DFT results

CCHCHCHCO* dissociation into CHCHCHC* and CO* on Ir(100); optB88-vdW//rev-vdW-DF2 (remark: not checked against measurements); reaction energy (each species adsorbed separately) -1.02 eV